First-principles data

Compound	Space group	Case	Functional	Remark	Theoretical band gap E_g [eV]
monoclinic Sc₆AsP₂Sb₃	C2/m, no. 12	-1.5% isotropic strain within the (010) plane	DFT-HSE06	-	0.00
NbCr2Se5S	Cm	+0.5% uniaxial strain along [010]	r2SCAN+rVV10	-	0.00
rhombohedral GaPd₂RhSc₄	R-3m, no. 166	-	DFT-PBEsol	-	0.00
tetragonal Sc₂Sr₃O₆	I4/mmm, no. 139	-	DFT-HSE06	-	4.03
trigonal CdPbTe₂	P3m1, no. 156	-	DFT (LDA)	-	0.70
monoclinic ordered NiTe₀.₅Se₁.₅	Pm, no. 6	-	PBEsol+DMFT	-	0.00
LaZnSi2	P21/m	+1.5% uniaxial strain along [100]	DFT-r2SCAN	-	0.00
orthorhombic Zr₅Sb	Cmmm, no. 65	-	optB88-vdW	-	0.00
monoclinic ordered HfW₀.₅Mo₀.₅Cr	C2/m, no. 12	-	DFT-r2SCAN	-	0.00
ScNi3Ga2	P63/mmc	-3% uniaxial strain along [0001]	DFT-PBEsol	-	0.00
rhombohedral ordered Mg₀.₅Cd₀.₅CN₂	R-3m, no. 166	cell parameters taken from MgZnC₂N₄	evGW0@r2SCAN	-	5.30
AuZnAs	P4/nmm	-	DFT-PBEsol	-	0.00
tetragonal TiSiO₄	I4₁/a, no. 88	-	QSGW	-	5.19
rhombohedral Hg₃Pb₂SSe₄	R3m, no. 160	-	DFT-r2SCAN	doubtful: the cells may differ in a second way, such as a distortion that only some of them made, so their differences needn't come from the stated change	0.65
Ba2SnTeS6	Pmn21	-	M05-2X	-	3.43
hexagonal Cu₄AuSr	P-6m2, no. 187	-	vdW-DF-cx	-	0.00